DFT results

4H-SiC, Sc–C complex (Sc<sub>Si</sub>–C<sub>Si</sub>), 4H polytype, -1 charge state, C1 symmetry | r²SCAN | average C–C bond length over 2 bonds to the defect C in a 96-site supercell with one k-point: 1.622 Å | total spin magnetic moment: 0 μ_B